PBE0-D3(BJ) predicts that gaseous WO(NEt2)4 has a dipole moment of 2.56 D, a HOMO energy of -5.93 eV, a computed HOMO-LUMO gap of 4.60 eV, a zero-point energy of 1476.3 kJ/mol, a standard entropy at 298 K of 763 J/(mol K) and a harmonic wavenumber of the strongest infrared band of 3118 cm-1. HSE06 gives a substitutional Zn dopant in Ge (lowest-energy structure taken separately for each charge) a relaxation volume (charge -2, Fermi level at the valence band top) of 3.1 Å³, a relaxation volume (charge -2, Fermi level at the conduction band bottom) of -13.2 Å³, a slope of the formation energy with tensile biaxial strain in the (001) plane (charge -2, Fermi level at the valence band top) of -18 meV/% and a slope of the formation energy with tensile strain under uniaxial stress along [110] (charge -2, Fermi level at the valence band top) of -9 meV/%. r2SCAN+rVV10 predicts that HCl on the fluorinated α-Al₂O₃ (0001) face with 5.1 on-top F and 5.1 bridging F per square nanometre (intact molecule, surface coverage 0.73 nm^-2) has a deformation energy of the surface of 0.59 eV, a deformation energy of the adsorbate of 0.03 eV, an interaction energy of the deformed adsorbate and surface of -1.07 eV, a nonlocal dispersion term of the adsorption energy of -0.16 eV, a zero-point energy change on adsorption of 0.07 eV and a highest harmonic wavenumber of the adsorbate of 2427 cm-1. RPBE on r2SCAN geometries predicts that one impact of a neutral 5 eV F atom on bare m-HfO₂(1̄11) surface (incident along the normal, on a line that passes 0.80 Å from O 1.2 Å below the top and 1.59 Å from Hf 1.2 Å below the top, slab at 0 K) (remark: not checked against measurements; one trajectory, not a mean) has a lasting energy change (of the relaxed slab holding the F and whatever left it, at rest, over the untouched slab and the free projectile) of -2.66 eV. binary-encounter-Bethe (BEB) theory on Hartree-Fock orbitals with an ωB97M-V threshold gives gaseous Zr(NMe2)(OH) (name: (dimethylamido)(hydroxo)zirconium) (remark: not checked against measurements; Hartree-Fock's electronic state may differ from DFT's; a ground state's spin is unsure; spin-contaminated) a total electron-impact ionization cross section at 8 eV of 0.851 Å², a total electron-impact ionization cross section at 10 eV of 1.80 Å², a total electron-impact ionization cross section at 12 eV of 2.76 Å², a total electron-impact ionization cross section at 15 eV of 4.21 Å², a total electron-impact ionization cross section at 20 eV of 7.05 Å² and a total electron-impact ionization cross section at 30 eV of 11.0 Å². PBE0-D3(BJ) predicts that the gas-phase reaction GaH2(SiMe3) → GaH2 + SiMe3 (remark: not checked against measurements) has a bond dissociation enthalpy at 298 K of 276.8 kJ/mol and a reaction entropy at 298 K and 1 bar of 146 J/(mol K). GGA-PBEsol gives a single Sb adatom on bare β-Mo2N(001) (unreacted with the surface) (remark: the same calculation in r2SCAN+rVV10 missed its lab check) a binding energy against the free atom (positive if bound) of 4.93 eV. ωB97M(2)//PBE0-D3(BJ) predicts that the gas-phase reaction WCl(NMe2)5 → WCl(NMe2)4 + NMe2 (remark: not checked against measurements) has a bond dissociation enthalpy at 298 K of 214.2 kJ/mol. GGA-PBEsol predicts that Cl on Al's site in Al3Lu (space group Pm-3m) (remark: not checked against measurements) has a formation energy relative to that of Cl's most stable site (extreme Al-rich limit, where a native defect costs no energy) of 0.74 eV, a formation energy relative to that of Cl's most stable site (extreme Lu-rich limit, where a native defect costs no energy) of 0.00 eV and a formation energy relative to that of Cl's most stable site (chemical potentials midway between their two extremes) of 0.00 eV. DD-r2SCAN + one-dimensional multiphonon theory with HSE06 coupling gives F at an interstitial site in monoclinic ZrO₂ (space group P2₁/c, #14) (total spin moment of 2 μB in the +1 charge state and 1 μB in the 0 charge state, with a metastable structure in the +1 charge state) (remark: the same atoms are lower as another defect; the carrier changes its orbital on the way; the host also self-traps holes; from an extrapolated curve; near or past the s-wave limit, so it only shows fast capture; such values missed their lab check badly, and real capture can be far faster) a direct multiphonon capture cross-section at 300 K (hole capture at charge 0) of 4.4e-14 cm². ωB97M-V//ωB97X-D3(BJ) gives gaseous Ga(OEt)3 (name: triethoxogallium) a Ga 4s share of the extra electron's orbital in the relaxed anion of 32 %, a Ga 4p share of the extra electron's orbital in the relaxed anion of 30 %, a O 2p share of the extra electron's orbital in the relaxed anion of 24 %, a share of the extra electron's orbital in the relaxed anion that lies outside the free atoms' occupied shells of 7 % and a root-mean-square radius of the extra electron's orbital in the relaxed anion of 1.9 Å. r2SCAN+rVV10//rev-vdW-DF2 gives the reaction CH₃C(C)CHC(CH)CH₃* + O* → CH₃C(C)CHC(C)CH₃* + OH* on the Ru(0001) surface (remark: not checked against measurements) a reaction energy (each species adsorbed separately) of 0.36 eV. LAK on r2SCAN geometries gives an O atom (bonded to 3 Ga; 1.85 Å from the defect) at interstitial H (charge +1; as a hydroxyl; nearest metals Ga at 2.3 Å, Zn at 2.4 Å, Ga at 2.5 Å, Zn at 2.7 Å and Ga at 2.9 Å) in amorphous indium gallium zinc oxide with an atomic ratio of In:Ga:Zn = 1:2:1 (remark: such values missed their lab check; a learned potential made the glass; the sign means little, as η is near 1) a quadrupole coupling C_Q of ¹⁷O of -4.22 MHz. HSE06 predicts that a Ge atom occupying a N lattice site in beta-Si₃N₄ (lowest-energy structure taken separately for each charge) (remark: its two charges lie on unlike sites or axes; not checked against measurements) has a transition level above the valence band top at a hydrostatic volume change of -1.5% (+3/+1) of 0.752 eV, a transition level above the valence band top at a hydrostatic volume change of +1.5% (+3/+1) of 0.440 eV, a transition level above the valence band top at -2% biaxial strain in the (001) plane (+3/+1) of 1.005 eV, a transition level above the valence band top at +2% biaxial strain in the (001) plane (+3/+1) of 0.199 eV, a transition level above the valence band top at -1% strain under uniaxial stress along [100] in the most favourable orientation (+3/+1) of 0.676 eV and a transition level above the valence band top at +1% strain under uniaxial stress along [100] in the most favourable orientation (+3/+1) of 0.555 eV. r2SCAN+rVV10 gives Ba-doped tetragonal (P42/nmc) ZrO₂ with Ba on 6.25% of cation sites and compensating vacancies on 3.12% of O sites (σ = 0, single SQS configuration, Zr₃₀Ba₂O₆₂) (remark: the tetragonal cell is distorted, and is tetragonal only on average) a density of 6.040 g/cm³ and an effective polar phonon frequency of 232 cm-1. ωB97M-V/SMD//B3LYP-D4 with no outer waters predicts that the aqueous conversion of [Ce(H2O)9]⁴⁺ (tricapped trigonal prismatic, singlet) to [Ce(H2O)8]⁴⁺ (square antiprismatic, singlet) (any H2O consumed or released counted as liquid water) (remark: not checked against measurements) has a standard Gibbs energy change at 25 °C of 5.7 kJ/mol. GGA-PBEsol gives Ni diffusion along the Σ5(210)[001] STGB in fcc Cu (remark: the same calculation in r2SCAN missed its lab check) an activation energy including any defect formation (along [1-20]) of 0.95 eV. DD-PBE0 predicts that N on O's site in amorphous Ga2O3 (at an O site originally bonded to Ga at 1.83 Å, Ga at 1.93 Å, Ga at 1.95 Å) (remark: a learned potential made the glass; not checked against measurements, and a related check on crystals missed; one site in one model) has a reaction energy of filling the O vacancy (negative if favourable) (from ½N2, charge 0 when empty and -1 when filled, Fermi level at the conduction band minimum) of -2.00 eV and a reaction energy of filling the O vacancy (negative if favourable) (from ½N2, charge +2 when empty and -1 when filled, Fermi level at the conduction band minimum) of -4.27 eV. ωB97X-D3(BJ) gives the post-reaction complex for the gas-phase ligand metathesis MoO₂Cl₂ + Al(C₂H₅)₃ → MoO₂(C₂H₅)Cl + Al(C₂H₅)₂Cl (S = 0) a Al-Cl distance (bond that the reaction forms) of 2.27 Å and a Al-Cl Mayer bond order (bond that the reaction forms) of 0.62. HISS predicts that interstitial molecular H₂ in amorphous In-Ga-Zn-O with In:Ga:Zn of 3:2:1 (remark: a learned potential made the glass; not checked against measurements) has a standard deviation over sites beside voids of the lowest single-hop barrier (charge 0, from H2 to one H on metal and a hydroxyl) of 0.18 eV and a standard deviation over sites beside voids of the lowest single-hop barrier (charge 0, H2 moves to another place) of 0.46 eV. r²SCAN gives Ta₃B₄ (space group Immm, #71) (relaxed using the r2SCAN functional, a the shortest axis and c the longest) a mean Fermi velocity of 8.09 ×10⁵ m/s. PBEsol + Boltzmann transport with a constant relaxation time predicts that YNi₂Ge₂ (space group I4/mmm, #139) (r²SCAN geometry) (remark: the same calculation in r2SCAN missed its lab check on Hall coefficients for a constant mean free path) has an ordinary weak-field Hall coefficient at 295 K (negative if electron-like) (field along a) of 2.04 ×10⁻¹⁰ m³/C, an ordinary weak-field Hall coefficient at 295 K (negative if electron-like) (field along c) of -1.13 ×10⁻¹⁰ m³/C and an ordinary weak-field Hall coefficient at 295 K (negative if electron-like) (averaged over directions) of 0.979 ×10⁻¹⁰ m³/C. ωB97M(2)//PBE0-D3(BJ) gives the gas-phase reaction Y(nPr)3 → YH(nPr)2 + propene (remark: not checked against measurements; the saddle lies below the separated products) an activation enthalpy at 298 K (one step) of 70.4 kJ/mol. RPBE//rev-vdW-DF2 gives Al(CH₃)₂F(a) → Al(CH₃)F(a) + CH₃(a) at the Al-terminated RuAl(100) surface (remark: the saddle has no imaginary mode on a rigid slab) an activation barrier from the adsorbed reactant of 0.68 eV and an energy of the transition state relative to the gas-phase reactant of -0.42 eV. PBEsol ΔSCF on r2SCAN+rVV10 geometries gives an N atom (bonded to 2 C and Si, and to Ti of the surface; one of 2 alike) of intact adsorbed SiH(NMe2)3 on bare TiN(100) surface (adsorbed at a surface density of 0.86 × 10¹⁴ per cm²) (remark: its lab check passed, but had no case like this; the hole is probably overscreened in this small cell) a core-level N 1s binding energy (from the Fermi level, calibrated to one measured line) of 399.56 eV and a core-level N 1s binding-energy shift (relative to the substrate's own line) of 2.12 eV. r2SCAN-D4/SMD//B3LYP-D4 gives the aqueous cleavage of the Si-O bond of Si(OH)3-OAl(OH)3⁻ (a cluster model of a silicate of Al) by HF with H3O⁺ (3 extra explicit H2O, [preassociated etchant] = 1 M, associative mechanism) (remark: this method missed its lab check; the change with temperature is unreliable; the metal has fewer neighbors than in many solids, so may react far more easily than its film; the metal may hold too few waters; forms with a further bridge, which can be much lower, were left out) a log10 of the Eyring rate per bond in s⁻¹ (80 °C, 1 mol/L of preassociated etchant) of 4.9. GGA-PBEsol gives a single Mo adatom on one layer of pseudomorphic Au on W(110) (remark: the same calculation in r2SCAN+rVV10 missed its lab check on metal adatoms; the added element's arrangement is assumed) an adsorption energy from the free atom (negative if bound) of -3.154 eV. LC-ωPBE-D3(BJ)/SMD//B3LYP-D4 predicts that the aqueous cleavage of the Si-As bond of SiH2(OH)-AsH2 (a cluster model of arsenic-doped silicon) by HF (3 further explicit waters, etchant at 1 mol/L, associative path) (remark: this method missed its lab check) has a Gibbs energy of the reactant complex relative to the separated reactants (25 °C) of 23.0 kJ/mol, a Gibbs energy of the first transition state relative to the separated reactants (Si-F forms and 2 H transfers, 25 °C) of 52.6 kJ/mol, a Gibbs energy of the intermediate relative to the separated reactants (adduct, 25 °C) of 49.8 kJ/mol, a Gibbs energy of the second transition state relative to the separated reactants (Si-As breaks and 2 H transfers, 25 °C) of 54.4 kJ/mol and a Gibbs energy of the product complex relative to the separated reactants (25 °C) of -58.3 kJ/mol. r²SCAN predicts that threefold-coordinated Ge atom bonded to two Ge and one O, close to the Al₂O₃/Ge(001) interface (at a depth of 0.8 Å in Ge, measured from interface 1 between its upper (001) face and Al₂O₃) (remark: one site in one model; shallow levels aren't counted) has a stable charge across the gap of Ge of -1 e. RPBE//r2SCAN+rVV10 predicts that the reaction P (adatom) + As (top layer) → P (top layer) + As (adatom) (an adatom's exchange into the top layer) on clean InAs(110) (1.57 nm² cell) (remark: not checked against measurements) has a reaction energy of -0.08 eV. r2SCAN+rVV10 predicts that the reaction O-H* + Ru(tmm)(CO)3 → O-Ru(CO)3(tmm·H)* (Ru(tmm)(CO)3 = tricarbonyl(trimethylenemethane)ruthenium) at a full inhibitor layer of (dimethylamino)trimethylsilane (bound by SiMe3(NMe2) + H* → SiC3H9* + C2H7N; 3.4 per nm²), less one molecule per cell, on amorphous InGaZnO4 with 6.9 OH per nm² (1.16 nm² cell) (remark: not checked against measurements; one patch of a glass that a learned potential made; the slab has a lower form) has a reaction energy (from the separated reactants to the adsorbed products) of 1.19 eV. ωB97M-V//r2SCAN+rVV10 gives the etch reaction HfF4(s) + 2 H2(g) → HfH2F2(g) + 2 HF(g) of bulk HfF4 (space group C2/c) (remark: only r2SCAN+rVV10 has a lab check's verdict) an overall reaction energy per atom removed of 6.97 eV.